Relaxed structures from a DFT study of O on C's site at the perfect screw dislocation in SiC (F-43m)

They can include metastable forms and reference structures, such as a clean host or a free molecule. Learned potentials proposed many of the starting structures, and made any amorphous part.

The defect in the dipole's cell (C287OSi288), relaxed in r2SCAN:
576
Lattice="16.3671 -15.1168 1.5399 15.8743 15.1168 -1.5401 0 0 12.3218" pbc="T T T"
Si 23.15 7.871 -0.747
C 10.644 7.188 -0.564
C 21.357 7.275 -0.59
Si 10.645 5.304 -0.516
Si 12.425 7.83 -0.461
Si 19.55 10.427 -0.46
C 14.235 4.707 -0.381
C 19.578 4.759 -0.438
Si 16.009 5.356 -0.376
C 16 7.244 -0.409
Si 17.778 7.892 -0.439
C 12.422 9.716 -0.432
C 17.77 9.781 -0.397
Si 14.194 10.366 -0.363
Si 14.263 2.82 -0.272
C 14.175 12.252 -0.253
Si 15.937 12.911 -0.222
C 10.922 -0.393 0.048
Si 31.342 0.306 0.018
Si 23.101 0.419 -0.03
C 15.881 14.799 -0.028
Si 4.423 0.371 0.067
C 19.775 -2.805 0.311
Si 10.876 -2.281 0.296
C 4.374 2.252 0.298
Si 27.681 2.779 0.325
Si 21.552 -2.153 0.37
C 25.904 2.117 0.413
C 9.127 -2.991 0.524
Si 6.149 2.869 0.506
Si 9.092 -4.818 0.602
C 6.144 4.755 0.586
C 23.406 -5.345 0.672
Si 24.057 5.346 0.696
C 24.061 7.232 0.74
C 7.282 -5.362 0.842
Si 7.941 5.34 0.819
C 7.949 7.229 0.776
Si 25.192 -4.743 0.915
C 22.256 4.784 0.922
Si 9.742 7.829 0.932
C 25.17 -2.819 0.993
Si 22.254 2.924 0.998
Si 20.461 7.908 0.988
C 20.458 9.799 1.035
Si 5.422 -2.136 1.144
C 8.27 -0.462 1.122
C 9.805 2.144 1.075
C 11.553 4.683 1.068
Si 13.332 5.326 1.134
Si 18.683 5.383 1.111
C 13.323 7.213 1.097
C 18.678 7.27 1.085
Si 15.101 7.861 1.132
Si 11.52 10.343 1.094
C 3.649 -2.797 1.201
Si 26.957 -2.252 1.215
C 20.49 2.25 1.213
Si 11.576 2.794 1.178
C 16.908 4.736 1.173
C 15.091 9.748 1.169
Si 16.865 10.398 1.169
C 15.164 2.191 1.305
Si 16.929 2.848 1.281
C 16.837 12.286 1.283
C 26.853 -0.374 1.457
C 18.75 -0.295 1.534
Si 1.752 0.344 1.545
Si 9.948 0.266 1.462
Si 15.225 0.304 1.51
Si 28.655 0.279 1.545
Si 20.485 0.36 1.45
C 13.474 -0.356 1.555
C 5.317 -0.254 1.576
C 15.407 -12.919 1.748
Si 13.517 -2.239 1.746
Si 17.17 -12.263 1.761
C 17.084 -2.839 1.768
Si 18.85 -2.176 1.787
C 28.6 2.162 1.809
Si 3.478 2.878 1.841
C 17.145 -10.348 1.867
Si 13.557 -9.802 1.92
Si 18.935 -9.734 1.945
C 13.555 -7.914 1.949
C 15.346 -5.393 1.865
Si 17.115 -4.715 1.887
C 11.755 -2.891 1.852
C 11.785 -10.443 1.982
C 18.948 -7.849 1.99
Si 15.277 -7.241 1.982
C 20.717 -5.314 2.022
Si 11.758 -4.772 1.959
Si 8.18 -2.249 2.01
Si 9.976 -7.284 2.123
Si 20.743 -7.198 2.074
C 9.983 -5.407 2.122
C 22.51 -2.791 2.053
Si 6.998 0.445 2.108
C 7.054 2.309 2.099
Si 24.977 2.804 2.097
Si 22.509 -4.69 2.153
C 24.976 4.696 2.162
Si 23.152 7.88 2.334
Si 6.375 -4.694 2.445
C 8.859 4.697 2.432
C 26.11 -5.408 2.471
C 6.384 -2.793 2.539
Si 23.117 0.444 2.486
C 23.172 2.309 2.495
Si 8.861 2.804 2.496
Si 21.36 5.394 2.503
C 10.64 7.205 2.518
C 21.36 7.278 2.495
Si 24.305 -2.248 2.582
C 19.58 4.761 2.643
Si 10.647 5.315 2.565
Si 12.423 7.836 2.619
Si 17.777 7.889 2.642
C 12.414 9.724 2.649
Si 19.548 10.421 2.62
C 27.877 -2.888 2.739
C 14.231 4.701 2.7
Si 16.007 5.353 2.704
C 15.999 7.241 2.671
C 17.769 9.777 2.682
Si 14.19 10.369 2.717
Si 2.727 -2.172 2.806
Si 29.64 -2.236 2.843
C 12.481 2.157 2.781
C 17.829 2.224 2.841
Si 14.255 2.812 2.809
Si 19.594 2.876 2.751
C 14.165 12.257 2.829
Si 15.931 12.913 2.86
C 21.438 -0.257 3.015
C 29.594 -0.35 3.034
Si 12.535 0.276 3.045
Si 17.872 0.337 3.042
C 10.732 -0.377 3.133
C 2.628 -0.286 3.055
C 16.126 -0.325 3.077
Si 26.068 0.266 3.129
Si 31.346 0.308 3.079
Si 4.365 0.362 3.141
C 15.867 14.8 3.056
C 18.073 -12.877 3.283
Si 14.498 -12.304 3.323
C 14.423 -2.878 3.297
Si 16.185 -2.209 3.272
C 14.475 -10.411 3.43
Si 16.252 -9.764 3.431
C 16.249 -7.877 3.431
C 18.019 -5.34 3.448
Si 14.439 -4.763 3.418
C 19.772 -2.801 3.39
Si 10.834 -2.253 3.377
Si 21.545 -2.138 3.449
C 4.37 2.253 3.379
Si 27.694 2.795 3.414
C 19.827 -10.354 3.488
Si 12.66 -7.283 3.52
Si 18.031 -7.224 3.498
C 12.665 -5.404 3.482
Si 19.806 -4.689 3.515
C 24.392 -0.461 3.47
C 25.924 2.145 3.517
Si 10.887 -9.809 3.571
Si 21.613 -9.727 3.631
C 10.885 -7.926 3.617
C 21.62 -7.845 3.647
C 9.045 -2.82 3.6
Si 6.137 2.924 3.596
Si 9.064 -4.742 3.68
C 6.138 4.784 3.673
Si 23.412 -7.247 3.804
C 23.411 -5.363 3.753
Si 24.054 5.341 3.774
C 24.059 7.23 3.817
C 7.278 -5.344 3.924
Si 7.943 5.346 3.902
C 7.949 7.233 3.86
Si 25.221 -4.819 3.992
C 22.261 4.756 4.009
Si 9.741 7.829 4.031
C 25.25 -2.99 4.069
Si 22.265 2.869 4.088
C 11.547 4.673 4.148
Si 20.456 7.906 4.069
C 20.451 9.792 4.117
Si 5.423 -2.157 4.222
C 9.785 2.117 4.178
Si 13.329 5.321 4.214
Si 18.681 5.382 4.191
C 13.322 7.211 4.175
C 18.676 7.268 4.165
Si 15.1 7.86 4.211
C 15.091 9.748 4.247
Si 11.519 10.34 4.187
Si 16.867 10.399 4.248
C 3.648 -2.807 4.279
Si 26.999 -2.281 4.295
C 20.493 2.249 4.293
Si 11.566 2.779 4.265
C 16.907 4.735 4.253
C 15.163 2.191 4.382
Si 16.928 2.848 4.36
C 16.84 12.288 4.361
C 27.044 -0.392 4.542
Si 20.542 0.369 4.523
C 13.473 -0.36 4.603
C 5.258 -0.289 4.633
C 18.781 -0.287 4.611
Si 1.749 0.342 4.64
Si 15.221 0.303 4.572
Si 28.738 0.278 4.628
Si 6.979 0.418 4.623
Si 9.901 0.24 4.72
C 15.41 -12.921 4.824
Si 13.514 -2.245 4.814
Si 17.174 -12.265 4.85
C 11.751 -2.897 4.909
C 17.088 -2.832 4.85
Si 18.855 -2.169 4.866
C 28.619 2.164 4.888
Si 3.474 2.877 4.925
C 17.151 -10.377 4.956
Si 13.572 -9.791 5.001
Si 18.929 -9.733 5.019
C 13.568 -7.904 5.036
C 18.923 -7.849 5.047
Si 15.34 -7.25 4.997
C 15.341 -5.372 4.964
Si 11.759 -4.777 5.027
Si 17.115 -4.716 4.967
C 11.796 -10.433 5.066
Si 20.71 -7.213 5.148
C 20.702 -5.329 5.096
C 22.489 -2.822 5.112
C 24.384 -0.471 5.145
Si 9.976 -7.288 5.186
C 9.982 -5.409 5.171
Si 22.491 -4.71 5.221
C 7.042 2.24 5.157
Si 24.957 2.799 5.179
C 24.967 4.694 5.244
Si 8.174 -2.3 5.268
Si 23.15 7.871 5.414
Si 6.365 -4.708 5.534
Si 24.296 -2.301 5.486
C 8.851 4.689 5.511
C 26.107 -5.408 5.583
C 6.366 -2.821 5.642
C 8.263 -0.471 5.607
C 23.162 2.241 5.597
Si 8.841 2.796 5.575
Si 10.645 5.304 5.645
Si 21.356 5.396 5.574
C 10.645 7.188 5.597
C 21.357 7.276 5.571
C 19.579 4.759 5.723
Si 12.425 7.829 5.7
Si 17.778 7.891 5.722
C 12.422 9.715 5.729
Si 19.55 10.426 5.701
C 27.873 -2.894 5.843
Si 19.592 2.874 5.828
C 14.235 4.706 5.78
Si 16.009 5.356 5.785
C 16 7.244 5.752
C 17.77 9.781 5.764
Si 14.194 10.365 5.797
Si 2.733 -2.168 5.886
Si 29.636 -2.239 5.936
C 12.499 2.16 5.862
C 17.826 2.224 5.92
Si 14.263 2.819 5.888
C 14.175 12.252 5.908
Si 15.937 12.91 5.939
Si 26.021 0.241 6.031
C 29.592 -0.353 6.147
C 2.659 -0.282 6.141
C 21.38 -0.291 6.119
Si 12.618 0.274 6.122
Si 17.869 0.338 6.112
Si 23.099 0.417 6.13
C 15.881 14.798 6.133
C 10.923 -0.394 6.209
C 16.113 -0.323 6.154
Si 31.342 0.306 6.179
Si 4.422 0.371 6.229
C 18.072 -12.886 6.371
Si 14.509 -12.296 6.402
C 14.412 -2.865 6.382
Si 16.177 -2.208 6.351
C 14.48 -10.41 6.512
Si 16.253 -9.762 6.508
C 16.247 -7.875 6.541
C 18.017 -5.342 6.53
Si 14.436 -4.749 6.494
C 19.771 -2.812 6.473
Si 10.878 -2.281 6.457
Si 21.545 -2.159 6.531
C 4.372 2.251 6.46
Si 27.683 2.78 6.484
C 19.825 -10.353 6.572
Si 10.884 -9.804 6.648
Si 12.662 -7.283 6.593
Si 18.029 -7.225 6.571
C 12.659 -5.396 6.564
Si 19.799 -4.699 6.593
C 25.904 2.117 6.574
Si 21.608 -9.719 6.721
C 10.879 -7.913 6.697
C 21.609 -7.838 6.725
C 9.127 -2.991 6.685
Si 6.147 2.869 6.667
C 6.142 4.756 6.746
C 23.403 -5.346 6.832
Si 9.093 -4.818 6.763
Si 23.406 -7.239 6.883
Si 24.057 5.346 6.855
C 7.947 7.228 6.934
C 24.062 7.233 6.9
C 7.283 -5.362 7.003
Si 7.939 5.34 6.979
Si 25.189 -4.744 7.075
C 22.256 4.784 7.082
Si 9.741 7.828 7.092
Si 20.461 7.907 7.149
C 25.168 -2.82 7.154
C 9.805 2.144 7.236
Si 22.254 2.924 7.158
C 11.553 4.683 7.229
C 18.678 7.27 7.245
C 20.458 9.799 7.196
Si 5.422 -2.136 7.305
C 8.271 -0.462 7.282
Si 11.576 2.794 7.339
C 16.908 4.736 7.334
Si 13.332 5.326 7.295
Si 18.683 5.383 7.272
C 13.324 7.213 7.257
Si 15.101 7.86 7.293
C 15.091 9.748 7.329
Si 11.52 10.343 7.254
Si 16.865 10.398 7.33
C 3.649 -2.797 7.362
Si 26.956 -2.252 7.376
C 20.49 2.25 7.373
Si 16.929 2.848 7.442
C 16.837 12.285 7.444
C 15.164 2.192 7.466
C 26.852 -0.375 7.618
Si 9.948 0.265 7.623
Si 20.485 0.359 7.611
C 13.474 -0.355 7.717
C 5.317 -0.255 7.737
C 18.75 -0.294 7.695
Si 1.752 0.342 7.71
Si 15.225 0.305 7.671
Si 28.655 0.279 7.705
C 15.409 -12.922 7.909
Si 17.173 -12.265 7.931
C 17.084 -2.836 7.929
Si 13.519 -2.239 7.908
Si 18.849 -2.176 7.946
C 17.152 -10.377 8.042
C 15.338 -5.374 8.045
Si 17.112 -4.717 8.041
C 11.755 -2.89 8.013
C 28.599 2.162 7.969
Si 3.477 2.877 8.003
C 11.789 -10.442 8.142
Si 13.569 -9.796 8.073
Si 18.928 -9.731 8.106
C 13.565 -7.909 8.116
C 18.923 -7.845 8.13
Si 15.336 -7.254 8.083
Si 11.761 -4.772 8.119
Si 20.71 -7.205 8.226
C 20.708 -5.319 8.178
C 22.507 -2.794 8.214
Si 8.181 -2.249 8.171
Si 9.978 -7.285 8.281
C 9.985 -5.407 8.283
Si 22.5 -4.695 8.311
Si 6.998 0.445 8.268
C 7.054 2.309 8.259
Si 24.977 2.803 8.257
C 24.976 4.695 8.323
Si 23.152 7.88 8.494
C 26.109 -5.409 8.631
Si 6.375 -4.694 8.606
Si 23.117 0.444 8.646
C 8.859 4.697 8.592
C 6.384 -2.793 8.7
Si 24.303 -2.25 8.743
C 23.172 2.308 8.656
Si 8.861 2.804 8.657
Si 10.647 5.314 8.725
Si 21.359 5.394 8.664
C 10.64 7.205 8.677
C 21.36 7.278 8.655
C 19.58 4.761 8.804
C 15.999 7.241 8.832
Si 12.423 7.836 8.78
Si 17.777 7.889 8.803
C 12.414 9.724 8.809
C 17.769 9.777 8.843
Si 19.548 10.421 8.781
C 27.877 -2.888 8.9
C 12.481 2.158 8.942
Si 19.594 2.876 8.911
C 14.231 4.702 8.861
Si 16.007 5.353 8.865
Si 14.19 10.369 8.878
Si 2.728 -2.174 8.967
Si 29.641 -2.236 9.004
C 17.828 2.225 9.002
Si 14.255 2.813 8.97
C 14.165 12.258 8.989
Si 15.931 12.912 9.021
C 2.63 -0.289 9.217
C 16.126 -0.324 9.239
C 21.437 -0.257 9.176
C 29.594 -0.35 9.194
Si 12.535 0.276 9.206
Si 17.872 0.337 9.203
Si 31.346 0.307 9.239
C 15.867 14.801 9.217
C 10.731 -0.377 9.294
Si 26.067 0.265 9.289
Si 4.366 0.361 9.302
Si 16.184 -2.209 9.433
C 18.073 -12.883 9.454
Si 14.498 -12.304 9.479
C 14.422 -2.875 9.468
Si 10.834 -2.253 9.537
C 4.371 2.253 9.541
C 14.474 -10.412 9.593
Si 16.251 -9.765 9.583
C 16.245 -7.879 9.648
Si 18.028 -7.225 9.648
C 12.665 -5.403 9.647
C 18.017 -5.34 9.614
Si 14.437 -4.761 9.573
C 19.771 -2.801 9.551
Si 21.544 -2.138 9.609
C 24.391 -0.462 9.631
Si 27.691 2.792 9.572
C 19.825 -10.355 9.653
Si 10.887 -9.809 9.726
Si 12.659 -7.283 9.664
Si 19.804 -4.688 9.671
C 25.923 2.144 9.677
Si 21.612 -9.728 9.792
C 10.884 -7.926 9.778
C 21.615 -7.846 9.799
Si 9.064 -4.742 9.84
C 9.045 -2.82 9.761
Si 6.138 2.924 9.756
C 6.139 4.784 9.834
C 23.41 -5.363 9.912
Si 24.053 5.341 9.934
Si 23.411 -7.247 9.96
C 7.949 7.233 10.018
C 24.059 7.229 9.977
C 7.278 -5.345 10.084
Si 7.944 5.346 10.062
Si 25.221 -4.819 10.152
C 25.25 -2.991 10.229
Si 22.265 2.869 10.248
C 22.26 4.755 10.169
Si 9.742 7.829 10.19
Si 20.457 7.906 10.23
C 9.786 2.117 10.339
C 11.547 4.674 10.309
C 13.322 7.211 10.336
C 18.676 7.268 10.326
C 20.451 9.792 10.278
Si 11.519 10.34 10.348
C 3.649 -2.808 10.44
Si 5.424 -2.158 10.383
Si 11.566 2.78 10.426
C 16.906 4.735 10.414
Si 13.329 5.321 10.375
Si 18.681 5.382 10.352
Si 15.1 7.86 10.372
C 15.091 9.748 10.408
Si 16.867 10.399 10.409
Si 26.999 -2.281 10.456
C 15.163 2.191 10.544
C 20.492 2.248 10.454
Si 16.928 2.848 10.521
C 16.84 12.288 10.521
C 27.043 -0.392 10.703
Si 15.22 0.304 10.733
Si 20.542 0.368 10.684
C 13.472 -0.358 10.765
C 5.259 -0.29 10.794
C 18.78 -0.288 10.772
Si 1.751 0.341 10.8
Si 28.738 0.276 10.788
Si 6.98 0.418 10.783
Si 9.901 0.24 10.881
C 15.408 -12.919 10.985
Si 17.171 -12.267 11.016
C 17.087 -2.836 11.012
Si 13.512 -2.242 10.976
Si 18.856 -2.169 11.025
C 28.617 2.164 11.049
C 17.144 -10.355 11.13
Si 15.274 -7.242 11.097
C 15.347 -5.393 11.144
Si 17.113 -4.715 11.122
C 11.75 -2.897 11.071
Si 3.478 2.875 11.085
C 11.791 -10.435 11.226
Si 13.559 -9.798 11.153
Si 18.934 -9.738 11.182
C 13.553 -7.911 11.2
C 18.937 -7.855 11.189
Si 11.757 -4.775 11.187
Si 9.974 -7.287 11.344
Si 20.736 -7.203 11.309
C 9.98 -5.409 11.333
C 20.709 -5.321 11.252
C 22.491 -2.82 11.273
C 24.385 -0.47 11.306
C 7.043 2.241 11.317
Si 24.957 2.798 11.34
Si 22.498 -4.705 11.379
Si 8.173 -2.3 11.428
C 24.966 4.693 11.405
Si 24.298 -2.3 11.647
C 26.108 -5.407 11.744
Si 6.365 -4.708 11.695
Si 8.841 2.796 11.736
C 8.851 4.69 11.672
Si 21.356 5.396 11.735
C 6.366 -2.821 11.803
C 8.263 -0.471 11.768
C 23.162 2.242 11.758
C 27.873 -2.894 12.004
Si 2.733 -2.168 12.047
C 12.499 2.162 12.023
Si 19.592 2.874 11.989
Si 29.637 -2.239 12.097
C 17.825 2.223 12.081
Si 26.021 0.241 12.192
C 29.593 -0.352 12.307
C 2.659 -0.282 12.301
C 16.112 -0.325 12.315
C 21.381 -0.289 12.28
Si 12.617 0.276 12.283
Si 17.869 0.337 12.272
C 18.074 -12.884 12.531
C 14.411 -2.869 12.543
Si 16.177 -2.212 12.512
Si 14.506 -12.305 12.562
C 14.467 -10.407 12.672
C 19.827 -10.351 12.733
Si 16.229 -9.843 12.665
O 16.04 -7.948 12.695
Si 18.339 -7.119 12.743
C 12.657 -5.398 12.726
C 18.022 -5.319 12.693
Si 14.431 -4.747 12.655
Si 10.881 -9.805 12.809
Si 12.646 -7.282 12.755
Si 19.826 -4.688 12.757
Si 21.617 -9.72 12.884
C 10.873 -7.914 12.859
C 21.621 -7.838 12.887
Si 23.416 -7.239 13.045
